Relaxed structures from a DFT study of In on Ga's site at the Ga core of the 90° Shockley partial in GaP (F-43m)

They can include metastable forms and reference structures, such as a clean host or a free molecule. Learned potentials proposed many of the starting structures, and made any amorphous part.

The defect in the dipole's cell (Ga287InP288, charge +1, net moment 1 μB), relaxed in r2SCAN:
576
Lattice="18.8726 -18.9398 0.0166 21.1277 18.9398 -0.0294 0 0 15.4207" pbc="T T T"
P 15.075 -13.017 0.015
Ga 17.304 -12.226 0.014
P 10.558 -9.877 0.023
P 17.273 -9.857 0.012
Ga 19.503 -9.075 0.008
P 19.535 -6.709 0.01
P 26.137 -6.735 0.001
Ga 28.349 -5.981 0.019
Ga 8.264 -5.917 0.019
Ga 15.083 -5.9 0.002
Ga 21.765 -5.921 0.004
P 8.186 -3.552 0.02
P 21.884 -3.555 0.002
P 28.387 -3.636 0.001
P 34.809 -3.608 0.015
Ga 3.657 -2.765 0.011
Ga 17.476 -2.759 0
P 3.375 -0.4 0.007
P 17.816 -0.406 0.01
Ga 7.622 0.422 0.036
P 34.083 2.709 0.01
P 20.342 2.761 0.003
P 13.85 2.918 0.036
Ga 16.042 3.64 0.029
Ga 22.589 3.558 -0.006
Ga 36.304 3.555 -0.005
P 29.436 5.848 0.03
P 22.689 5.918 0
P 16.09 5.975 0.021
Ga 18.298 6.743 0.008
Ga 24.932 6.692 0.001
Ga 31.684 6.665 0.007
Ga 11.685 6.753 0.006
P 11.672 9.079 -0.001
P 18.301 9.091 0.008
P 24.957 9.059 -0.001
Ga 13.881 9.846 0.034
Ga 27.193 9.843 0.01
Ga 20.512 9.876 -0.002
P 20.465 12.234 -0.006
P 27.163 12.216 -0.005
Ga 16.036 12.988 0.005
Ga 22.679 13.018 -0.011
P 22.57 15.38 -0.021
Ga 18.107 16.165 -0.012
Ga 29.429 3.456 0.077
P 13.844 12.184 0.068
Ga 30.585 -2.881 0.173
Ga 13.39 0.638 0.314
P 31.095 -0.637 0.58
Ga 11.193 0.611 1.433
P 11.777 -3.453 1.819
P 33.327 -0.501 1.81
P 16.334 -16.172 1.939
Ga 18.548 -15.375 1.934
P 18.434 -13.014 1.935
P 25.05 -12.979 1.911
Ga 13.914 -12.261 1.945
Ga 20.65 -12.23 1.93
P 13.906 -9.868 1.936
P 20.61 -9.868 1.932
P 27.22 -9.849 1.92
Ga 16.149 -9.069 1.94
Ga 22.823 -9.076 1.93
Ga 29.439 -9.117 1.937
P 29.429 -6.791 1.935
P 9.45 -6.656 1.941
P 16.182 -6.69 1.943
P 22.845 -6.718 1.931
Ga 18.431 -5.915 1.938
Ga 25.061 -5.942 1.927
Ga 11.706 -5.844 1.889
P 25.146 -3.583 1.922
P 4.827 -3.539 1.944
P 18.55 -3.546 1.942
Ga 20.806 -2.752 1.926
Ga 27.362 -2.829 1.924
Ga 14.12 -2.703 1.921
P 27.66 -0.471 1.865
P 21.129 -0.398 1.91
Ga 23.404 0.399 1.854
Ga 37.779 0.405 1.894
P 4.088 2.758 1.913
P 17.062 2.769 1.946
P 23.701 2.751 1.911
P 10.576 2.854 1.877
Ga 32.858 3.404 1.948
Ga 25.988 3.508 1.912
Ga 6.247 3.618 1.891
Ga 19.277 3.567 1.937
Ga 12.736 3.707 1.935
P 32.8 5.818 1.926
P 19.37 5.925 1.933
P 26.06 5.884 1.922
P 12.777 6.024 1.943
Ga 14.994 6.746 1.947
Ga 21.592 6.718 1.928
Ga 8.369 6.76 1.89
P 28.336 9.048 1.937
P 21.617 9.08 1.927
Ga 17.192 9.868 1.935
Ga 23.844 9.867 1.925
P 17.145 12.217 1.932
P 23.811 12.234 1.919
Ga 19.344 13.013 1.921
Ga 26.039 13.032 1.922
P 19.233 15.368 1.909
Ga 21.424 16.17 1.901
P 21.144 18.533 1.875
Ga 9.441 -9.054 1.954
Ga 31.62 -6.007 2.033
Ga 33.736 -2.805 1.95
Ga 7.057 -2.703 1.972
P 14.649 -0.385 2.007
Ga 4.466 0.403 1.952
Ga 16.842 0.408 1.97
P 30.502 2.627 2.047
Ga 28.318 6.654 1.962
P 14.989 9.082 1.954
P 31.577 -3.676 2.126
P 6.762 -0.338 2.06
Ga 29.845 0.329 2.286
P 11.353 -0.372 3.586
Ga 26.581 0.375 3.745
Ga 34.434 0.374 3.717
P 12.81 -6.644 3.848
P 28.325 -3.763 3.839
Ga 24.102 -2.773 3.847
Ga 10.74 -2.666 3.787
P 3.306 -0.412 3.825
P 24.369 -0.415 3.826
P 36.713 -0.406 3.816
Ga 1.077 0.401 3.826
P 13.762 2.772 3.833
P 7.295 2.893 3.831
Ga 22.601 3.555 3.844
Ga 36.312 3.555 3.836
Ga 9.478 3.689 3.801
P 22.701 5.92 3.849
P 9.474 6.018 3.808
Ga 24.944 6.704 3.846
P 24.977 9.079 3.847
P 20.454 12.217 3.848
P 27.216 12.275 3.844
Ga 22.666 13.006 3.842
P 22.55 15.365 3.831
Ga 18.132 16.177 3.837
P 19.657 -16.177 3.863
Ga 21.858 -15.38 3.86
P 15.08 -13.017 3.868
P 21.751 -13.023 3.859
Ga 17.308 -12.225 3.863
Ga 23.949 -12.227 3.853
P 10.561 -9.885 3.874
P 17.275 -9.857 3.865
P 23.908 -9.877 3.857
Ga 19.505 -9.076 3.861
Ga 26.112 -9.104 3.851
Ga 12.791 -9.041 3.861
P 26.111 -6.768 3.855
P 19.535 -6.711 3.864
Ga 28.331 -6.078 3.858
Ga 15.072 -5.879 3.876
Ga 21.762 -5.921 3.858
Ga 8.332 -5.799 3.868
P 21.872 -3.559 3.856
P 34.838 -3.597 3.867
P 15.169 -3.503 3.892
P 8.355 -3.38 3.864
Ga 3.627 -2.773 3.856
Ga 17.462 -2.74 3.876
P 17.82 -0.391 3.931
Ga 13.553 0.396 3.925
Ga 20.079 0.405 3.872
P 27.078 2.702 3.865
P 34.084 2.728 3.858
P 20.356 2.76 3.858
Ga 15.969 3.562 3.863
P 29.433 5.836 3.911
P 16.055 5.919 3.867
Ga 18.268 6.708 3.858
Ga 31.686 6.656 3.856
Ga 11.678 6.771 3.863
P 11.669 9.099 3.862
P 18.286 9.063 3.857
Ga 13.887 9.834 3.885
Ga 20.498 9.859 3.853
Ga 27.219 9.884 3.855
P 13.865 12.165 3.914
Ga 16.046 12.993 3.863
Ga 7.747 0.588 4.047
Ga 29.418 3.44 3.966
Ga 30.448 -2.912 4.063
P 29.887 -0.609 4.597
Ga 9.947 0.592 5.16
P 27.812 -0.606 5.494
Ga 27.343 -2.91 5.749
P 6.47 -0.401 5.746
P 33.475 -0.447 5.688
Ga 37.789 0.406 5.734
P 10.534 2.831 5.691
Ga 8.37 6.753 5.745
P 21.157 18.535 5.739
P 16.322 -16.174 5.798
Ga 18.54 -15.377 5.795
P 18.429 -13.015 5.794
P 25.046 -12.98 5.793
Ga 13.951 -12.217 5.797
Ga 20.645 -12.231 5.79
P 20.607 -9.869 5.791
P 13.923 -9.838 5.791
P 27.221 -9.849 5.78
Ga 9.44 -9.058 5.796
Ga 16.163 -9.059 5.794
Ga 22.82 -9.08 5.785
Ga 29.435 -9.098 5.803
P 29.43 -6.767 5.805
P 9.447 -6.661 5.789
P 16.193 -6.688 5.797
P 22.84 -6.724 5.787
Ga 25.058 -5.961 5.784
Ga 18.44 -5.915 5.794
Ga 11.696 -5.834 5.79
P 4.791 -3.572 5.775
P 18.558 -3.551 5.798
P 25.129 -3.609 5.779
P 11.747 -3.438 5.796
Ga 20.81 -2.756 5.789
Ga 33.741 -2.809 5.784
Ga 7.004 -2.721 5.755
Ga 14.064 -2.684 5.839
P 21.13 -0.403 5.799
Ga 4.285 0.394 5.785
Ga 23.365 0.412 5.77
P 4.071 2.762 5.775
P 17.032 2.762 5.793
P 23.683 2.761 5.779
Ga 25.954 3.541 5.766
Ga 32.945 3.533 5.801
Ga 6.242 3.615 5.776
Ga 12.73 3.598 5.751
Ga 19.263 3.553 5.781
P 12.761 5.946 5.771
P 19.361 5.915 5.783
P 26.047 5.906 5.78
P 32.85 5.902 5.785
Ga 14.97 6.715 5.791
Ga 21.587 6.705 5.776
Ga 28.304 6.678 5.81
P 14.98 9.058 5.807
P 21.61 9.067 5.778
P 28.33 9.062 5.787
Ga 17.187 9.845 5.783
Ga 23.838 9.85 5.774
P 17.149 12.193 5.779
P 23.797 12.214 5.767
Ga 19.343 13.006 5.776
Ga 26.022 13.007 5.763
P 19.233 15.364 5.766
Ga 21.425 16.169 5.759
Ga 31.637 -6.021 5.855
P 31.607 -3.684 5.922
Ga 16.682 0.413 5.852
P 30.703 2.692 5.908
P 14.384 -0.33 5.981
Ga 31.318 0.394 6.178
P 9.772 -0.375 7.354
Ga 10.382 -2.673 7.621
P 24.53 -0.411 7.626
Ga 7.56 0.375 7.63
Ga 26.844 0.38 7.555
Ga 34.545 0.364 7.59
Ga 9.489 3.649 7.612
P 19.657 -16.177 7.725
Ga 21.858 -15.378 7.719
P 15.078 -13.014 7.727
P 21.758 -13.017 7.719
Ga 17.308 -12.224 7.725
Ga 23.953 -12.195 7.713
P 10.558 -9.873 7.73
P 17.275 -9.855 7.724
P 23.925 -9.845 7.715
Ga 19.505 -9.073 7.721
Ga 26.138 -9.07 7.709
Ga 12.793 -9.05 7.722
P 12.82 -6.66 7.712
P 19.537 -6.707 7.723
P 26.157 -6.718 7.714
Ga 28.374 -5.955 7.726
Ga 8.257 -5.917 7.709
Ga 15.081 -5.897 7.729
Ga 21.767 -5.919 7.717
P 8.171 -3.557 7.685
P 21.886 -3.553 7.714
P 28.437 -3.592 7.714
P 34.831 -3.636 7.705
P 15.188 -3.527 7.742
Ga 3.632 -2.781 7.708
Ga 17.47 -2.757 7.731
Ga 24.119 -2.758 7.699
P 3.283 -0.422 7.733
P 17.805 -0.404 7.74
P 36.761 -0.418 7.676
Ga 1.055 0.397 7.721
Ga 20.05 0.407 7.712
P 27.116 2.725 7.665
P 34.092 2.71 7.722
P 7.346 2.759 7.67
P 20.337 2.76 7.713
P 13.821 2.891 7.704
Ga 16.019 3.62 7.714
Ga 22.584 3.558 7.704
Ga 36.316 3.56 7.707
P 22.685 5.917 7.708
P 29.436 5.85 7.735
P 9.467 5.981 7.663
P 16.077 5.958 7.718
Ga 11.676 6.737 7.685
Ga 18.286 6.73 7.71
Ga 24.929 6.69 7.709
Ga 31.683 6.672 7.71
P 11.67 9.067 7.699
P 18.293 9.08 7.714
P 24.953 9.056 7.706
Ga 13.88 9.833 7.733
Ga 27.19 9.84 7.713
Ga 20.505 9.864 7.706
P 20.456 12.22 7.704
P 27.156 12.209 7.696
Ga 16.048 12.961 7.704
Ga 22.668 13.004 7.696
P 22.552 15.363 7.688
Ga 18.125 16.154 7.695
Ga 29.431 3.459 7.779
P 13.849 12.174 7.77
Ga 30.663 -2.886 7.909
Ga 13.37 0.604 7.961
P 31.271 -0.597 8.426
Ga 11.115 0.634 8.972
P 33.321 -0.593 9.368
P 27.687 -0.465 9.547
P 10.583 2.878 9.525
P 18.434 -13.015 9.65
P 25.057 -12.999 9.626
Ga 20.649 -12.228 9.645
P 13.906 -9.869 9.65
P 20.613 -9.867 9.645
P 27.223 -9.865 9.633
Ga 22.826 -9.074 9.643
Ga 29.44 -9.128 9.639
P 29.428 -6.799 9.642
P 9.435 -6.659 9.642
P 22.852 -6.716 9.641
Ga 25.069 -5.939 9.637
Ga 11.679 -5.804 9.609
P 4.774 -3.592 9.642
P 25.158 -3.579 9.627
P 11.697 -3.384 9.558
Ga 33.748 -2.913 9.646
Ga 6.996 -2.804 9.617
Ga 20.809 -2.753 9.638
Ga 27.374 -2.824 9.632
P 6.603 -0.466 9.558
P 21.132 -0.399 9.625
Ga 4.375 0.394 9.638
Ga 23.405 0.401 9.565
Ga 37.761 0.407 9.624
P 4.1 2.756 9.627
P 17.044 2.775 9.649
P 23.699 2.752 9.62
Ga 32.845 3.42 9.644
Ga 25.986 3.509 9.621
Ga 6.276 3.592 9.584
Ga 19.27 3.565 9.643
Ga 12.735 3.73 9.575
P 32.796 5.827 9.632
P 19.361 5.923 9.641
P 26.056 5.882 9.63
P 12.777 6.039 9.635
Ga 8.378 6.739 9.595
Ga 14.998 6.75 9.64
Ga 21.585 6.71 9.637
P 28.331 9.045 9.642
P 21.606 9.069 9.637
Ga 23.832 9.847 9.633
Ga 17.194 9.865 9.644
P 17.145 12.213 9.646
P 23.788 12.209 9.627
Ga 19.344 13.007 9.634
Ga 26.012 12.988 9.624
P 19.23 15.364 9.626
Ga 21.422 16.165 9.617
P 21.124 18.528 9.62
P 16.335 -16.172 9.656
Ga 18.55 -15.374 9.653
Ga 13.913 -12.261 9.655
Ga 9.437 -9.056 9.658
Ga 16.15 -9.074 9.654
P 16.185 -6.696 9.66
Ga 31.626 -6.047 9.742
Ga 18.434 -5.919 9.652
P 18.556 -3.551 9.659
Ga 14.062 -2.722 9.661
P 14.573 -0.383 9.723
Ga 16.82 0.417 9.69
Ga 28.315 6.655 9.666
P 14.99 9.083 9.658
P 30.492 2.646 9.76
P 31.582 -3.715 9.861
Ga 29.847 0.353 10.036
P 10.473 -0.325 11.24
Ga 26.598 0.371 11.442
P 12.799 -6.635 11.55
P 28.319 -3.772 11.546
Ga 24.107 -2.772 11.55
Ga 10.508 -2.7 11.506
P 24.384 -0.415 11.526
P 36.6 -0.413 11.489
In 7.899 0.422 11.494
Ga 34.294 0.377 11.47
P 7.384 2.898 11.532
P 13.769 2.915 11.544
Ga 36.302 3.545 11.544
Ga 9.552 3.686 11.473
P 9.501 6.011 11.526
P 22.548 15.363 11.547
Ga 18.115 16.173 11.547
P 19.668 -16.181 11.578
Ga 21.871 -15.384 11.571
P 15.07 -13.028 11.578
P 21.755 -13.028 11.571
Ga 17.302 -12.234 11.575
Ga 23.956 -12.236 11.562
P 10.555 -9.882 11.583
P 17.275 -9.867 11.575
P 23.911 -9.885 11.567
Ga 19.504 -9.082 11.572
Ga 26.116 -9.113 11.561
Ga 12.785 -9.038 11.568
P 26.111 -6.776 11.564
P 19.539 -6.718 11.572
Ga 28.331 -6.088 11.568
Ga 8.283 -5.879 11.573
Ga 15.067 -5.887 11.586
Ga 21.765 -5.923 11.566
P 21.879 -3.562 11.561
P 34.826 -3.603 11.601
P 8.228 -3.491 11.561
P 15.161 -3.507 11.601
Ga 3.63 -2.789 11.571
Ga 17.461 -2.745 11.585
P 3.325 -0.424 11.564
P 17.807 -0.392 11.64
Ga 1.083 0.396 11.561
Ga 20.079 0.406 11.581
Ga 13.824 0.618 11.648
P 27.077 2.703 11.573
P 34.056 2.731 11.555
P 20.349 2.76 11.566
Ga 22.598 3.55 11.553
Ga 16.02 3.621 11.572
P 29.426 5.848 11.62
P 22.694 5.913 11.559
P 16.064 5.961 11.577
Ga 18.283 6.726 11.57
Ga 24.937 6.689 11.558
Ga 31.681 6.659 11.568
Ga 11.695 6.783 11.565
P 11.673 9.105 11.569
P 18.289 9.077 11.572
P 24.962 9.06 11.558
Ga 13.895 9.827 11.596
Ga 20.502 9.863 11.566
Ga 27.201 9.85 11.566
P 13.866 12.154 11.632
P 20.452 12.221 11.563
P 27.177 12.229 11.552
Ga 16.045 12.983 11.581
Ga 22.665 13.002 11.555
Ga 29.407 3.459 11.681
Ga 30.438 -2.923 11.785
P 29.859 -0.616 12.277
P 27.8 -0.62 13.201
Ga 10.585 0.623 13.338
P 33.394 -0.448 13.442
Ga 37.721 0.398 13.436
P 10.596 2.92 13.447
P 21.124 18.537 13.446
P 16.311 -16.178 13.503
Ga 18.535 -15.385 13.501
P 18.424 -13.023 13.504
P 25.061 -12.996 13.495
Ga 13.945 -12.224 13.506
Ga 20.642 -12.238 13.499
P 20.604 -9.876 13.5
P 27.224 -9.86 13.491
P 13.921 -9.845 13.492
Ga 9.437 -9.065 13.513
Ga 16.162 -9.067 13.501
Ga 22.816 -9.085 13.492
Ga 29.436 -9.106 13.516
P 29.422 -6.778 13.518
P 9.432 -6.668 13.504
P 16.197 -6.697 13.499
P 22.836 -6.73 13.495
Ga 25.052 -5.967 13.492
Ga 18.443 -5.921 13.499
Ga 11.679 -5.833 13.485
P 4.788 -3.584 13.498
P 18.567 -3.557 13.497
P 25.116 -3.615 13.484
P 11.697 -3.42 13.461
Ga 27.328 -2.926 13.458
Ga 7.009 -2.783 13.509
Ga 20.819 -2.759 13.492
Ga 33.707 -2.805 13.516
Ga 14.029 -2.694 13.521
P 6.643 -0.435 13.53
P 21.142 -0.406 13.498
Ga 4.405 0.392 13.471
Ga 23.379 0.409 13.473
P 4.111 2.754 13.475
P 17.03 2.781 13.508
P 23.683 2.759 13.488
Ga 25.955 3.535 13.48
Ga 32.922 3.526 13.521
Ga 6.284 3.596 13.485
Ga 19.271 3.559 13.494
Ga 12.803 3.683 13.53
P 19.363 5.921 13.497
P 26.046 5.9 13.493
P 32.844 5.898 13.494
P 12.778 6.006 13.495
Ga 8.382 6.742 13.461
Ga 14.996 6.743 13.518
Ga 21.59 6.706 13.489
Ga 28.302 6.676 13.528
P 14.988 9.079 13.526
P 21.611 9.068 13.491
P 28.325 9.057 13.502
Ga 23.838 9.847 13.487
Ga 17.195 9.862 13.502
P 17.148 12.209 13.503
P 23.795 12.211 13.482
Ga 19.343 13.019 13.489
Ga 26.02 12.994 13.48
P 19.228 15.378 13.48
Ga 21.424 16.174 13.473
Ga 31.628 -6.031 13.569
P 31.583 -3.701 13.639
Ga 16.691 0.433 13.559
P 30.68 2.703 13.61
P 14.313 -0.316 13.693
Ga 31.205 0.392 13.896
P 9.842 -0.418 15.257
P 24.534 -0.415 15.337
Ga 26.852 0.372 15.277
P 19.664 -16.18 15.423
Ga 21.868 -15.388 15.419
P 21.759 -13.026 15.422
Ga 23.951 -12.202 15.413
P 23.918 -9.855 15.419
Ga 12.795 -9.059 15.422
Ga 26.128 -9.079 15.416
P 12.824 -6.672 15.397
P 15.193 -3.528 15.411
Ga 24.117 -2.76 15.411
Ga 10.422 -2.747 15.364
P 36.72 -0.413 15.388
Ga 34.48 0.346 15.384
Ga 1.099 0.397 15.407
Ga 20.061 0.408 15.405
P 27.117 2.72 15.379
P 7.366 2.786 15.404
Ga 9.513 3.664 15.408
P 9.479 5.993 15.388
